Relaxed structures from a DFT study of these cases:
- an O vacancy with added F near the interface of Hf0.5Zr0.5O2/SiO2 on Si(001)
- an O vacancy near the interface of Hf0.5Zr0.5O2/SiO2 on Si(001)

They can include metastable forms and reference structures, such as a clean host or a free molecule. Learned potentials proposed many of the starting structures, and made any amorphous part.

A periodic cell (FH4Hf17O129Si122Zr16, charge +1), relaxed in r2SCAN:
289
Lattice="10.8885 0 0 0 10.8885 0 1.0861 -0.355 38.0228" pbc="T T T"
O 2.86 2.737 0.114
O 8.328 8.116 0.179
Si 4.037 3.864 0.281
Si 9.466 9.278 0.267
Si 1.602 1.738 0.409
Si 2.015 7.061 0.389
Si 4.114 9.395 0.412
Si 7.214 6.975 0.497
Si 7.519 1.808 0.573
Si 9.192 3.586 0.597
Si 0.251 8.16 1.544
Si 2.838 0.06 1.607
Si 5.681 2.793 1.649
Si 8.491 0.029 1.716
Si 3.04 5.47 1.722
Si 5.644 8.203 1.737
Si 0.113 2.773 1.845
Si 8.323 5.392 1.795
Si 4.28 1.388 2.972
Si 9.796 6.803 2.998
Si 1.542 9.543 2.997
Si 7.043 9.58 3.046
Si 1.57 4.165 3.069
Si 4.357 6.812 3.127
Si 9.797 1.305 3.191
Si 6.938 4.113 3.156
Si 5.639 0.037 4.381
Si 2.939 2.748 4.375
Si 8.361 2.715 4.438
Si 0.226 5.499 4.44
Si 2.925 8.199 4.384
Si 8.415 8.175 4.368
Si 0.269 -0.041 4.493
Si 5.659 5.477 4.534
Si 1.619 1.383 5.79
Si 6.992 1.372 5.781
Si 4.263 4.091 5.801
Si 9.744 4.101 5.774
Si 7.07 6.847 5.806
Si 1.581 6.856 5.782
Si 9.746 9.508 5.794
Si 4.296 9.553 5.763
Si 8.373 0.006 7.113
Si 0.226 2.739 7.133
Si 5.648 2.739 7.139
Si 2.922 5.482 7.135
Si 5.673 8.201 7.138
Si 2.963 0.028 7.161
Si 8.405 5.46 7.164
Si 0.217 8.17 7.163
Si 4.326 1.389 8.527
Si 9.728 1.37 8.476
Si 1.575 4.125 8.494
Si 7.011 4.092 8.499
Si 4.306 6.82 8.493
Si 9.757 6.818 8.54
Si 1.581 9.54 8.501
Si 7.039 9.557 8.506
Si 11.07 -0.007 9.834
Si 2.966 2.794 9.842
Si 5.706 0.036 9.874
Si 8.36 2.716 9.853
Si 5.658 5.455 9.863
Si 11.111 5.452 9.889
Si 2.962 8.191 9.859
Si 8.381 8.189 9.88
Si 1.573 1.393 11.086
Si 9.699 4.089 11.2
Si 1.599 6.831 11.223
Si 7.001 6.825 11.221
Si 4.361 9.549 11.203
Si 7.038 1.373 11.292
Si 4.329 4.114 11.279
Si 9.718 9.551 11.271
Si 2.979 0.101 12.417
Si 11.075 2.668 12.453
Si 2.977 5.523 12.613
Si 8.35 5.465 12.571
Si 5.689 8.189 12.627
Si 11.123 8.187 12.58
Si 8.344 -0.021 12.701
Si 5.689 2.74 12.669
Si 1.543 4.056 13.735
Si 1.68 9.617 13.758
Si 9.742 6.82 13.92
Si 4.29 1.329 13.953
Si 9.795 1.337 13.951
Si 7.029 4.133 14.039
Si 4.272 6.923 14.052
Si 7.005 9.498 14.143
Si 2.634 2.533 15.096
Si 10.945 5.203 15.086
Si 0.575 0.196 15.179
Si 8.744 2.992 15.209
Si 3.298 8.774 15.219
Si 5.869 5.777 15.324
Si 5.105 10.408 15.25
Si 8.241 7.861 15.421
O 1.58 1.403 15.639
O 9.857 4.106 15.718
O 7.072 6.783 15.795
H 0.834 5.841 16.174
O 3.046 3.333 16.458
O 8.187 2.237 16.556
O 11.232 10.265 16.593
H 5.386 -0.062 16.656
O 5.131 5.405 16.738
O 2.51 8.633 16.692
O 8.95 8.15 16.893
Si 1.326 9.368 17.536
Si 7.87 2.756 18.046
Si 2.578 3.411 17.999
O 6.472 3.566 17.985
O 10.007 5.963 18.017
O 1.061 4.03 18.134
Si 9.799 7.563 18.137
Si 5.307 4.673 18.151
O 11.244 8.274 18.246
O 9.219 3.524 18.573
O 2.626 1.943 18.656
O 3.823 4.236 18.676
Si 10.493 4.555 18.674
O 2.042 10.252 18.695
O 7.505 1.529 19.014
O 5.93 5.625 19.319
Si 2.064 0.737 19.549
O 8.962 7.859 19.55
O 11.411 1.131 19.916
O 6.569 10.127 19.995
Si 7.489 0.562 20.282
O 10.709 4.827 20.257
O 9.061 0.137 20.497
Si 6.367 5.27 20.832
O 2.914 0.58 20.917
Si 10.342 0.927 21.075
Si 9.172 8.232 21.088
O 7.842 4.704 21.166
Hf 5.931 8.857 21.331
O 5.314 4.197 21.479
O 6.334 6.75 21.533
O 10.47 8.942 21.52
O 7.068 1.241 21.678
O 3.277 5.771 21.718
O 9.995 2.358 21.84
Zr 9.736 4.347 21.841
F 9.359 6.725 21.923
O 4.1 8.269 21.931
O 7.871 8.648 21.996
O 2.882 3.15 22.206
Si 3.916 4.377 22.241
O 1.522 7.636 22.269
O 10.942 0.246 22.418
Si 3.013 7.183 22.443
O 5.375 10.314 22.62
Hf 3.163 1.054 22.811
O 11.292 4.786 23.15
Zr 0.689 9.222 23.196
O 2.554 9.974 23.333
Zr 7.543 6.672 23.366
Hf 6.586 0.884 23.578
O 4.905 1.968 23.618
O 1.572 1.814 23.733
O 3.852 4.606 23.9
O 6.465 5.046 23.852
O 8.87 4.962 23.867
Hf 10.437 1.523 24.029
O 8.432 2.024 24.012
O 3.365 7.213 24.11
O 5.894 7.637 24.101
Hf 1.855 3.823 24.204
Zr 4.422 9.233 24.2
Zr 10.448 6.006 24.817
O 8.754 7.475 24.781
O 11.47 7.826 24.765
O 10.644 10.618 24.827
O 6.258 10.175 24.924
Hf 5.033 5.939 25.045
O 3.723 0.325 25.104
Zr 7.525 3.643 25.068
O 10.994 3.097 25.296
O 1.423 5.472 25.494
O 6.604 1.71 25.568
Zr 4.552 2.219 25.794
O 2.703 3.005 25.93
O 5.598 4.04 25.962
Hf 2.162 7.318 26.096
O 3.722 8.768 26.11
O 6.735 6.271 26.341
O 3.78 6.045 26.578
O 8.629 9.749 26.576
O 9.77 5.977 26.658
Hf 8.313 7.592 26.831
Zr 6.823 10.633 26.828
O 1.466 0.785 26.918
O 1.283 9.122 26.949
Hf 10.529 10.429 26.883
O 8.017 3.753 26.956
Zr 3.025 10.474 27
O 9.939 1.469 27.101
Hf 0.932 2.723 27.22
O 4.738 0.871 27.392
O 6.536 8.777 27.617
Zr 6.51 4.927 27.951
O 1.896 6.859 28.115
O 9.971 7.919 28.085
O 7.303 1.138 28.235
O 10.402 3.93 28.26
O 2.263 3.739 28.385
Hf 8.895 2.504 28.472
O 4.918 3.639 28.465
Zr 3.365 5.454 28.58
O 8.024 6.197 28.6
Hf 9.951 5.859 28.848
O 5.227 6.386 28.918
O 2.769 9.709 28.973
O 10.601 10.328 28.951
Zr 11.715 8.508 29.081
Zr 5.624 1.881 29.276
O 0.9 1.863 29.416
O 7.309 3.477 29.463
Hf 5.793 8.316 29.47
O 5.434 10.457 29.699
O 3.739 1.491 29.942
O 11.067 6.923 30.202
Hf 2.346 2.936 30.291
O 9.256 1.878 30.355
O 2.908 5.068 30.454
O 7.395 8.187 30.464
Hf 3.641 10.356 30.606
Zr 10.888 0.484 30.694
O 9.548 4.685 30.794
O 4.429 8.462 30.965
O 0.886 9.355 30.993
O 5.834 2.527 31.314
Zr 7.917 3.255 31.506
O 1.976 0.862 31.67
O 1.034 3.671 31.72
Si 10.57 4.505 32.028
Si 7.713 8.404 32.036
O 7.071 4.965 32.147
O 3.483 3.344 32.159
O 2.399 7.203 32.335
O 9.174 7.844 32.3
Hf 11.164 7.859 32.26
O 9.874 0.125 32.397
O 7.467 9.957 32.382
Si 4.831 2.592 32.604
Zr 2.512 5.166 32.581
O 7.774 1.703 32.714
O 11.222 5.807 32.711
O 3.212 9.831 32.759
O 6.498 7.606 32.858
Si 8.389 0.249 33.027
O 4.287 1.092 32.952
O 4.73 5.947 33.048
Si 2.763 0.472 33.07
O 9.739 3.598 33.127
Hf 4.058 7.948 33.051
Si 6.379 5.952 33.194
O 5.441 3.319 33.925
O 11.199 8.731 34.024
O 1.936 0.778 34.384
O 2.429 5.219 34.528
O 8.229 0.065 34.641
O 7.195 5.836 34.595
Si 9.976 3.439 34.799
O 3.406 7.633 34.897
O 11.505 2.88 35.117
O 8.778 2.511 35.314
O 9.644 4.918 35.345
O 9.259 7.474 35.319
O 3.481 2.554 35.385
Si 1.955 1.959 35.515
Si 5.108 2.813 35.464
Si 10.748 8.157 35.463
O 6.188 1.582 35.61
Si 8.495 6.065 35.563
Si 2.438 6.479 35.553
Si 7.799 1.252 35.656
O 11.817 6.998 35.823
O 5.436 3.831 36.691
O 10.806 9.249 36.687
O 1.868 1.278 36.978
O 2.875 5.908 37.003
O 8.162 0.802 37.148
O 7.88 5.996 37.06
H 5.847 9.608 37.22
H 10.753 3.643 37.282
O 4.117 7.904 37.955

A periodic cell (FH4Hf17O129Si122Zr16, charge +1), relaxed in HSE06:
289
Lattice="10.8885 0 0 0 10.8885 0 1.0861 -0.355 38.0228" pbc="T T T"
O 2.867 2.742 0.142
O 8.329 8.126 0.196
Si 4.044 3.864 0.291
Si 9.472 9.279 0.269
Si 1.612 1.742 0.423
Si 2.019 7.071 0.39
Si 4.113 9.407 0.427
Si 7.216 6.984 0.494
Si 7.522 1.813 0.583
Si 9.188 3.588 0.619
Si 0.252 8.165 1.55
Si 2.841 0.071 1.626
Si 8.495 0.031 1.718
Si 5.683 2.797 1.66
Si 3.042 5.478 1.723
Si 5.645 8.208 1.739
Si 8.319 5.403 1.801
Si 0.116 2.778 1.851
Si 4.28 1.4 2.984
Si 9.793 6.815 2.999
Si 1.537 9.553 3.003
Si 7.041 9.589 3.045
Si 1.569 4.178 3.07
Si 4.355 6.822 3.129
Si 9.794 1.312 3.192
Si 6.934 4.125 3.159
Si 5.639 0.048 4.381
Si 8.359 2.728 4.434
Si 2.936 2.764 4.378
Si 0.223 5.512 4.438
Si 2.923 8.211 4.382
Si 8.412 8.188 4.367
Si 0.265 -0.029 4.496
Si 5.655 5.489 4.536
Si 1.613 1.399 5.787
Si 6.988 1.389 5.777
Si 4.258 4.108 5.803
Si 9.739 4.117 5.77
Si 1.575 6.873 5.778
Si 7.066 6.863 5.803
Si 9.739 9.523 5.793
Si 4.291 9.569 5.759
Si 8.368 0.026 7.107
Si 0.22 2.757 7.126
Si 5.643 2.755 7.136
Si 2.916 5.503 7.13
Si 5.668 8.22 7.131
Si 2.959 0.047 7.155
Si 8.401 5.478 7.159
Si 0.212 8.189 7.159
Si 4.316 1.41 8.524
Si 9.72 1.393 8.468
Si 1.568 4.146 8.484
Si 7.004 4.113 8.491
Si 4.295 6.845 8.485
Si 9.752 6.838 8.533
Si 1.573 9.565 8.494
Si 7.029 9.581 8.496
Si 11.064 0.023 9.824
Si 8.354 2.739 9.843
Si 2.956 2.819 9.835
Si 5.646 5.477 9.846
Si 5.696 0.056 9.866
Si 11.109 5.474 9.878
Si 2.953 8.22 9.851
Si 8.373 8.214 9.864
Si 1.56 1.425 11.083
Si 9.698 4.111 11.185
Si 1.594 6.855 11.211
Si 6.986 6.851 11.195
Si 4.347 9.578 11.199
Si 9.709 9.581 11.249
Si 7.024 1.402 11.278
Si 4.316 4.144 11.269
Si 2.972 0.142 12.412
Si 11.068 2.703 12.458
Si 8.34 5.493 12.531
Si 2.973 5.555 12.609
Si 5.674 8.205 12.609
Si 11.111 8.213 12.552
Si 8.333 0.01 12.675
Si 5.674 2.772 12.655
Si 1.535 4.106 13.742
Si 1.669 9.639 13.728
Si 9.769 1.368 13.94
Si 9.712 6.854 13.879
Si 4.271 1.383 13.956
Si 7.025 4.173 14.002
Si 4.276 6.942 14.059
Si 6.986 9.527 14.096
Si 0.557 0.221 15.136
Si 2.607 2.58 15.118
Si 10.91 5.254 15.063
Si 8.72 3.036 15.193
Si 3.301 8.814 15.183
Si 5.101 10.443 15.208
Si 5.885 5.793 15.331
Si 8.217 7.907 15.373
O 1.551 1.431 15.573
O 9.83 4.152 15.682
O 7.063 6.827 15.8
H 0.759 5.906 16.17
O 2.938 3.313 16.538
H 5.396 -0.059 16.619
O 8.143 2.324 16.556
O 11.247 10.322 16.566
O 5.194 5.319 16.74
O 2.535 8.698 16.665
O 8.971 8.273 16.795
Si 1.358 9.445 17.503
Si 7.857 2.803 18.059
O 6.363 3.427 18.117
Si 2.449 3.488 18.064
O 9.908 6.146 18.071
Si 9.774 7.757 18.102
O 0.975 4.212 18.152
Si 5.269 4.62 18.177
O 11.265 8.368 18.207
O 9.121 3.709 18.54
O 2.094 10.344 18.64
O 3.76 4.263 18.689
Si 10.403 4.732 18.699
O 2.34 2.077 18.829
O 7.709 1.511 19.025
O 5.935 5.584 19.315
O 8.926 8.274 19.427
Si 1.962 0.734 19.622
O 6.391 10.19 19.924
O 11.274 0.813 20.041
Si 7.332 0.575 20.247
O 10.602 4.971 20.279
O 8.897 -0.118 20.571
Si 9.035 9.043 20.833
Si 6.276 5.356 20.868
O 2.839 0.599 20.969
Si 10.166 0.938 21.167
Hf 5.799 8.886 21.304
O 9.672 2.441 21.385
O 7.78 5.031 21.394
O 5.273 4.233 21.506
O 6.128 6.836 21.518
O 10.411 8.967 21.548
O 7.002 1.247 21.647
O 3.22 5.759 21.767
O 7.786 8.72 21.848
Zr 9.709 4.373 21.862
O 3.992 8.302 21.958
O 2.867 3.131 22.302
Si 3.883 4.379 22.304
O 1.449 7.623 22.315
F 9.606 6.594 22.529
Si 2.937 7.179 22.471
O 10.532 0.36 22.617
O 5.294 10.33 22.619
Hf 3.097 1.025 22.886
O 11.247 4.611 23.166
Zr 7.573 6.615 23.218
Zr 11.48 9.207 23.225
O 2.449 9.97 23.343
Hf 6.565 0.851 23.585
O 4.896 1.947 23.649
O 1.451 1.762 23.755
O 3.843 4.607 23.949
O 6.472 5.076 23.883
O 8.461 1.948 24.025
O 8.845 4.773 23.97
O 5.867 7.633 24.049
O 3.327 7.211 24.123
Zr 4.386 9.191 24.181
Hf 1.83 3.774 24.26
Hf 10.402 1.422 24.452
Zr 10.399 5.995 24.71
O 8.618 7.366 24.786
O 11.411 7.81 24.766
O 6.207 10.159 24.905
O 10.716 10.426 24.936
O 3.678 0.317 25.086
Zr 7.505 3.617 25.06
Hf 5.052 5.964 25.056
O 11.051 3.101 25.443
O 1.382 5.478 25.416
O 6.602 1.669 25.554
Zr 4.567 2.197 25.787
O 2.722 2.944 25.967
O 5.598 4.015 25.975
Hf 2.124 7.281 26.076
O 3.692 8.757 26.078
O 6.668 6.263 26.415
O 8.545 9.693 26.522
O 3.746 6.031 26.577
O 9.802 6.005 26.619
Hf 8.281 7.547 26.797
Zr 6.766 10.598 26.807
O 1.415 0.717 26.935
O 9.861 1.343 26.919
O 8.011 3.727 26.945
O 1.314 9.068 26.981
Hf 10.461 10.223 26.953
Zr 2.996 10.45 26.969
Hf 1.002 2.665 27.303
O 4.729 0.838 27.371
O 6.479 8.776 27.621
Zr 6.528 4.892 27.963
O 10.008 8.029 27.983
O 1.868 6.805 28.12
O 7.28 1.085 28.217
O 10.398 3.862 28.239
Hf 8.888 2.418 28.388
O 2.308 3.745 28.402
O 4.956 3.626 28.507
Zr 3.39 5.465 28.576
O 8.082 6.163 28.578
Hf 10.005 5.83 28.75
O 5.243 6.367 28.932
O 2.801 9.685 28.954
O 10.64 10.335 28.991
Zr 0.868 8.489 29.084
Zr 5.638 1.845 29.287
O 0.96 1.858 29.418
O 7.358 3.415 29.438
Hf 5.794 8.314 29.477
O 5.435 10.46 29.721
O 3.763 1.485 29.951
O 11.025 6.938 30.151
O 9.296 1.831 30.281
Hf 2.398 2.953 30.308
O 7.414 8.207 30.447
O 2.912 5.079 30.45
Hf 3.635 10.348 30.602
Zr 10.92 0.49 30.697
O 9.598 4.628 30.793
O 4.433 8.462 30.967
O 0.946 9.339 30.985
O 5.876 2.508 31.311
Zr 7.968 3.248 31.458
O 2.009 0.853 31.679
O 1.089 3.657 31.744
Si 10.616 4.485 32.028
Si 7.747 8.407 32.014
O 3.546 3.372 32.141
O 7.105 4.933 32.141
Hf 11.189 7.856 32.25
O 2.434 7.203 32.343
O 9.205 7.849 32.276
O 9.912 0.114 32.381
O 7.505 9.954 32.385
Si 4.875 2.598 32.6
Zr 2.553 5.176 32.576
O 7.848 1.709 32.669
O 11.27 5.805 32.669
O 6.541 7.592 32.83
O 3.261 9.841 32.77
Si 8.43 0.251 33.013
O 4.31 1.115 32.964
O 4.774 5.953 33.039
Si 2.8 0.477 33.079
O 9.8 3.598 33.145
Hf 4.096 7.949 33.051
Si 6.423 5.941 33.175
O 5.466 3.319 33.931
O 11.21 8.721 34.016
O 1.967 0.784 34.387
O 2.462 5.238 34.516
O 8.258 0.085 34.627
O 7.235 5.839 34.578
Si 10.016 3.441 34.812
O 3.448 7.638 34.897
O 11.539 2.88 35.146
O 8.817 2.511 35.314
O 9.292 7.465 35.322
O 3.51 2.547 35.398
O 9.667 4.913 35.361
Si 1.986 1.954 35.528
Si 5.134 2.808 35.467
Si 2.474 6.491 35.545
Si 10.774 8.155 35.46
O 6.223 1.588 35.605
Si 8.52 6.063 35.562
Si 7.832 1.261 35.653
O 11.856 7.011 35.814
O 5.453 3.816 36.704
O 10.821 9.239 36.69
O 1.899 1.268 36.987
O 2.898 5.926 37
O 8.183 0.819 37.149
O 7.894 6.009 37.053
H 5.841 9.624 37.236
H 10.739 3.641 37.3
O 4.11 7.925 37.975

A periodic cell (H4Hf17O130Si122Zr16), relaxed in r2SCAN:
289
Lattice="10.8885 0 0 0 10.8885 0 1.0861 -0.355 38.0228" pbc="T T T"
O 2.847 2.753 0.149
O 8.307 8.135 0.196
Si 9.46 9.282 0.249
Si 4.031 3.874 0.282
Si 1.591 1.748 0.421
Si 2.004 7.06 0.373
Si 4.098 9.404 0.403
Si 7.204 6.98 0.494
Si 7.514 1.815 0.558
Si 9.185 3.601 0.591
Si 0.242 8.168 1.532
Si 2.83 0.072 1.608
Si 5.678 2.804 1.641
Si 8.491 0.043 1.706
Si 3.034 5.486 1.721
Si 5.631 8.216 1.728
Si 0.101 2.791 1.848
Si 8.316 5.404 1.795
Si 4.271 1.406 2.967
Si 9.785 6.823 2.992
Si 1.526 9.557 2.99
Si 7.031 9.601 3.032
Si 1.558 4.188 3.066
Si 4.342 6.836 3.124
Si 9.781 1.325 3.189
Si 6.925 4.13 3.15
Si 5.63 0.06 4.374
Si 8.346 2.739 4.436
Si 2.929 2.771 4.368
Si 0.215 5.526 4.436
Si 2.91 8.223 4.38
Si 8.402 8.2 4.358
Si 0.258 -0.019 4.485
Si 5.648 5.5 4.526
Si 1.604 1.41 5.781
Si 6.975 1.401 5.776
Si 4.248 4.12 5.794
Si 9.728 4.131 5.768
Si 1.563 6.887 5.778
Si 7.056 6.875 5.797
Si 9.729 9.537 5.785
Si 4.28 9.583 5.755
Si 8.359 0.039 7.105
Si 0.211 2.772 7.123
Si 5.631 2.771 7.135
Si 2.908 5.516 7.126
Si 5.658 8.233 7.128
Si 2.949 0.062 7.154
Si 8.391 5.494 7.159
Si 11.089 8.206 7.159
Si 4.304 1.427 8.524
Si 9.71 1.409 8.467
Si 6.992 4.131 8.492
Si 1.558 4.162 8.482
Si 4.285 6.86 8.484
Si 9.739 6.857 8.534
Si 1.561 9.582 8.497
Si 7.02 9.595 8.494
Si 11.052 0.043 9.83
Si 2.944 2.837 9.838
Si 8.344 2.758 9.844
Si 5.688 0.074 9.864
Si 5.636 5.496 9.853
Si 11.1 5.494 9.877
Si 2.944 8.235 9.851
Si 8.361 8.234 9.87
Si 1.547 1.448 11.091
Si 9.686 4.135 11.184
Si 1.583 6.875 11.215
Si 6.974 6.874 11.205
Si 4.34 9.595 11.197
Si 7.016 1.418 11.28
Si 4.303 4.162 11.273
Si 9.696 9.604 11.259
Si 2.964 0.158 12.409
Si 11.052 2.731 12.464
Si 8.334 5.518 12.538
Si 2.958 5.574 12.615
Si 5.663 8.232 12.622
Si 11.102 8.238 12.56
Si 8.32 0.033 12.693
Si 5.666 2.787 12.655
Si 1.657 9.67 13.734
Si 1.518 4.129 13.752
Si 9.705 6.884 13.889
Si 4.263 1.395 13.954
Si 9.754 1.403 13.954
Si 7.016 4.19 13.998
Si 4.257 6.966 14.064
Si 6.973 9.551 14.127
Si 0.546 0.257 15.143
Si 2.609 2.603 15.112
Si 10.901 5.288 15.081
Si 8.7 3.065 15.216
Si 3.268 8.828 15.205
Si 5.077 10.463 15.237
Si 5.874 5.808 15.315
Si 8.216 7.926 15.401
O 1.554 1.456 15.603
O 9.808 4.191 15.69
O 7.058 6.837 15.789
H 0.741 5.962 16.179
O 2.999 3.374 16.487
O 11.197 10.33 16.547
H 5.366 -0.018 16.644
O 8.111 2.355 16.569
O 5.185 5.324 16.708
O 2.47 8.691 16.665
O 8.95 8.263 16.835
Si 1.308 9.469 17.509
Si 2.493 3.547 18.017
Si 7.883 2.854 18.09
O 1.013 4.252 18.054
O 6.401 3.507 18.158
Si 5.289 4.693 18.182
O 9.92 6.172 18.166
Si 9.735 7.778 18.175
O 11.214 8.429 18.262
O 9.201 3.703 18.499
O 2.066 10.397 18.596
O 2.425 2.113 18.735
O 3.777 4.326 18.673
Si 10.465 4.731 18.715
O 7.758 1.571 19.066
O 5.916 5.721 19.264
O 8.853 8.329 19.466
Si 1.964 0.814 19.553
O 11.246 1.023 19.86
O 6.422 10.245 19.901
Si 7.349 0.629 20.281
O 10.759 4.845 20.279
O 8.951 -0.055 20.598
Si 6.41 5.411 20.784
O 2.808 0.626 20.904
Si 8.989 9.103 20.879
O 7.887 4.842 21.035
Si 10.283 0.966 21.122
Hf 5.753 8.945 21.271
O 6.339 6.91 21.436
O 5.386 4.338 21.475
O 10.308 8.828 21.63
O 6.979 1.278 21.67
O 3.226 5.763 21.67
O 3.979 8.258 21.698
O 9.868 2.367 21.804
Zr 9.738 4.528 21.906
O 7.736 8.921 21.934
O 3.022 3.135 22.187
Si 3.964 4.428 22.214
O 1.473 7.667 22.183
O 10.875 0.228 22.408
Si 2.954 7.19 22.364
O 5.193 10.378 22.599
O 9.467 6.391 22.734
Hf 3.221 1.059 22.81
O 11.434 4.673 23.128
Zr 7.62 6.989 23.244
Zr 11.539 9.183 23.188
O 2.53 9.984 23.341
Hf 6.528 0.824 23.628
O 1.602 1.807 23.645
O 4.926 1.987 23.722
O 3.942 4.68 23.855
O 6.794 5.263 23.895
Hf 10.423 1.593 24.011
O 8.374 1.71 24.035
O 3.302 7.258 24.027
O 5.789 7.726 24.018
O 9.176 4.223 24.126
Hf 1.95 3.791 24.213
Zr 4.344 9.255 24.252
Zr 10.362 5.933 24.696
O 11.424 7.814 24.732
O 10.683 -0.201 24.836
O 8.626 7.452 24.911
O 6.259 10.109 24.902
Zr 7.568 3.523 25.019
Hf 5.125 5.98 25.002
O 3.749 0.298 25.203
O 11.154 2.964 25.35
O 1.371 5.446 25.449
O 6.594 1.62 25.662
O 5.655 4.073 25.842
O 2.779 2.988 25.961
Hf 2.1 7.264 26.016
Zr 4.625 2.241 26.053
O 3.687 8.689 26.118
O 3.763 6 26.51
O 6.635 6.319 26.456
O 9.766 5.978 26.641
O 8.653 9.686 26.612
Zr 6.842 10.589 26.812
Hf 8.297 7.535 26.897
Hf 10.54 10.416 26.851
O 1.51 0.738 27.01
O 8.008 3.679 26.952
O 1.253 9.071 26.955
Zr 3.045 10.4 27.023
O 9.968 1.446 27.135
Hf 0.976 2.669 27.231
O 4.818 0.647 27.489
O 6.502 8.768 27.681
Zr 6.495 4.829 27.874
O 5.028 3.254 28.127
O 1.832 6.802 28.077
O 9.94 7.861 28.178
O 7.38 1.016 28.284
O 10.435 3.886 28.268
O 2.337 3.685 28.399
Hf 8.901 2.477 28.468
Zr 3.285 5.477 28.516
O 8.02 6.057 28.616
Hf 9.964 5.812 28.825
O 5.178 6.262 28.928
O 2.802 9.593 28.991
O 10.611 10.3 28.959
Zr 11.694 8.476 29.078
Zr 5.685 1.69 29.311
O 0.922 1.836 29.467
O 7.27 3.386 29.479
Hf 5.755 8.216 29.48
O 5.449 10.391 29.84
O 3.746 1.422 29.96
O 11.101 6.87 30.223
Hf 2.383 2.894 30.305
O 9.267 1.854 30.369
O 2.957 5.019 30.443
O 7.359 8.092 30.476
Hf 3.613 10.291 30.63
Zr 10.886 0.457 30.69
O 9.54 4.638 30.805
O 4.402 8.379 30.989
O 0.903 9.322 31.001
O 5.818 2.494 31.334
Zr 7.906 3.221 31.485
O 1.991 0.817 31.707
O 1.047 3.654 31.715
Si 10.571 4.467 32.027
Si 7.706 8.36 32.031
O 3.474 3.302 32.197
O 7.083 4.934 32.165
Hf 11.163 7.814 32.234
O 9.171 7.811 32.297
O 9.878 0.093 32.412
O 2.393 7.171 32.356
O 7.473 9.919 32.368
Si 4.831 2.561 32.626
Zr 2.507 5.136 32.554
O 7.771 1.67 32.716
O 11.215 5.768 32.725
O 3.239 9.798 32.797
O 6.502 7.576 32.888
Si 8.388 0.216 33.018
O 4.296 1.073 33.029
Si 2.779 0.438 33.1
O 9.759 3.556 33.14
O 4.736 5.91 33.062
Hf 4.066 7.907 33.053
Si 6.382 5.917 33.203
O 5.444 3.306 33.943
O 11.204 8.689 34.017
O 1.946 0.743 34.417
O 2.427 5.185 34.522
O 8.207 0.035 34.639
O 7.192 5.8 34.613
Si 9.981 3.41 34.797
O 3.409 7.602 34.913
O 11.505 2.854 35.143
O 8.785 2.481 35.325
O 9.262 7.444 35.332
O 3.481 2.538 35.423
O 9.641 4.883 35.363
Si 10.755 8.124 35.448
Si 1.956 1.937 35.526
Si 5.106 2.8 35.471
Si 2.436 6.445 35.539
Si 7.795 1.228 35.647
O 6.186 1.572 35.639
Si 8.496 6.035 35.564
O 11.819 6.969 35.842
O 5.432 3.826 36.7
O 10.804 9.229 36.673
O 1.861 1.269 37.001
O 2.875 5.887 37.005
O 8.161 0.782 37.149
O 7.883 5.982 37.069
H 5.828 9.621 37.213
H 10.764 3.672 37.288
O 4.099 7.914 37.954
